PBEsol+DMFT gives Mn$_{3}$FePd$_{2}$Ni$_{6}$ intermetallic (No. 25) a largest lasting moment of a d shell in the paramagnet of 3.621 μB and a largest instantaneous moment of a d shell of 3.762 μB. PBEsol+DMFT gives WCo2Zn (P4/mmm) a largest lasting moment of a d shell in the paramagnet of 0.178 μB, a largest instantaneous moment of a d shell of 1.427 μB and a mass enhancement of the quasiparticles of 1.385. PBEsol+DMFT predicts that YTiH$_{6}$ (yttrium titanium hydride) (No. 225) has a largest lasting moment of a d shell in the paramagnet of 1.009 μB and a largest instantaneous moment of a d shell of 1.495 μB. PBEsol+DMFT predicts that NbIr (P4/mmm) (-2.4% biaxial strain in the (100) plane, other dimensions held) has a largest lasting moment of a d shell in the paramagnet of 0.084 μB, a largest instantaneous moment of a d shell of 1.710 μB and a mass enhancement of the quasiparticles of 1.069. PBEsol+DMFT gives S1 Se7 Sn3 V1 (No. 156) a largest lasting moment of a d shell in the paramagnet of 1.272 μB, a largest instantaneous moment of a d shell of 2.079 μB and a mass enhancement of the quasiparticles of 2.029. PBEsol+DMFT gives BeMnS$_{2}$ (beryllium manganese sulfide) (No. 122) (at 4.5 GPa) a largest lasting moment of a d shell in the paramagnet of 4.733 μB and a largest instantaneous moment of a d shell of 4.761 μB. PBEsol+DMFT gives Ag$_{8}$Co intermetallic (No. 139) (remark: not the ground state) a largest lasting moment of a d shell in the paramagnet of 1.818 μB and a largest instantaneous moment of a d shell of 1.920 μB. PBEsol+DMFT predicts that TiNi$_{4}$Ag intermetallic (No. 216) (at 10 GPa) has a largest lasting moment of a d shell in the paramagnet of 0.091 μB, a largest instantaneous moment of a d shell of 1.631 μB and a mass enhancement of the quasiparticles of 1.508. PBEsol+DMFT predicts that Cu$_{2}$MnTiS$_{4}$ (copper manganese titanium sulfide) (No. 42) (in the unit cell of Cu$_{2}$MnZrS$_{4}$) has a largest lasting moment of a d shell in the paramagnet of 4.707 μB and a largest instantaneous moment of a d shell of 4.739 μB. PBEsol+DMFT predicts that rutile RuO$_{2}$ (+6.75% shear, axes [100] and [001]) has a largest lasting moment of a d shell in the paramagnet of 0.675 μB, a largest instantaneous moment of a d shell of 1.673 μB and a mass enhancement of the quasiparticles of 1.692. PBEsol+DMFT gives MnAu$_{4}$Zn$_{3}$ intermetallic (No. 139) a largest lasting moment of a d shell in the paramagnet of 3.637 μB and a largest instantaneous moment of a d shell of 3.741 μB. PBEsol+DMFT predicts that MnNi$_{2}$Li intermetallic (No. 225) has a largest lasting moment of a d shell in the paramagnet of 3.412 μB and a largest instantaneous moment of a d shell of 3.582 μB. PBEsol+DMFT predicts that VFeNi$_{4}$ intermetallic (No. 65) has a largest lasting moment of a d shell in the paramagnet of 0.939 μB, a largest instantaneous moment of a d shell of 1.979 μB and a mass enhancement of the quasiparticles of 1.877. PBEsol+DMFT gives NiPtSi2 (Pmn21) a largest lasting moment of a d shell in the paramagnet of 0.037 μB, a largest instantaneous moment of a d shell of 0.981 μB and a mass enhancement of the quasiparticles of 1.082. PBEsol+DMFT gives Ni2Co3In3 (P-62m) a largest lasting moment of a d shell in the paramagnet of 1.129 μB, a largest instantaneous moment of a d shell of 1.667 μB and a mass enhancement of the quasiparticles of 3.535. PBEsol+DMFT predicts that Ru$_{2}$ZnGa intermetallic (No. 139) has a largest lasting moment of a d shell in the paramagnet of 0.337 μB, a largest instantaneous moment of a d shell of 1.606 μB and a mass enhancement of the quasiparticles of 1.298. PBEsol+DMFT predicts that RhCo$_{3}$Ni$_{2}$Ga$_{6}$ intermetallic (No. 139) has a largest lasting moment of a d shell in the paramagnet of 0.375 μB, a largest instantaneous moment of a d shell of 1.412 μB and a mass enhancement of the quasiparticles of 1.511. PBEsol+DMFT gives Nb3RuMo4 (P4/mmm) a largest lasting moment of a d shell in the paramagnet of 0.261 μB, a largest instantaneous moment of a d shell of 1.788 μB and a mass enhancement of the quasiparticles of 1.172. PBEsol+DMFT gives TiAl$_{3}$ intermetallic (No. 225) a largest lasting moment of a d shell in the paramagnet of 0.507 μB, a largest instantaneous moment of a d shell of 1.754 μB and a mass enhancement of the quasiparticles of 1.301. PBEsol+DMFT predicts that RbRuO$_{2}$ (rubidium ruthenium oxide) (No. 15) (at 1.5 GPa) has a largest lasting moment of a d shell in the paramagnet of 0.825 μB and a largest instantaneous moment of a d shell of 1.684 μB. PBEsol+DMFT predicts that cubic CuZrF$_{6}$ (No. 225) has a largest lasting moment of a d shell in the paramagnet of 0.959 μB and a largest instantaneous moment of a d shell of 0.982 μB. PBEsol+DMFT predicts that Y$_{5}$CoHg$_{4}$ intermetallic (No. 123) (at 0.5 GPa) has a largest lasting moment of a d shell in the paramagnet of 0.731 μB, a largest instantaneous moment of a d shell of 1.597 μB and a mass enhancement of the quasiparticles of 1.355. PBEsol+DMFT predicts that PdNi$_{2}$InSb (palladium nickel indium antimonide) (No. 156) (biaxially strained by +2% in the (0001) plane) has a largest lasting moment of a d shell in the paramagnet of 0.101 μB, a largest instantaneous moment of a d shell of 0.990 μB and a mass enhancement of the quasiparticles of 1.318. PBEsol+DMFT predicts that FeGe2 (I4/mcm) (+1.5% uniaxial strain along [001]) has a largest lasting moment of a d shell in the paramagnet of 0.909 μB, a largest instantaneous moment of a d shell of 1.896 μB and a mass enhancement of the quasiparticles of 2.492.